Simulation summary

Cd2HgS2Se (Cmc21) was studied in SevenNet-l3i5 (machine-learned potential), where its bulk modulus equals 50 GPa. Rb5Cl4I (C2/m) was studied in PBEsol, where its bulk modulus equals 15 GPa.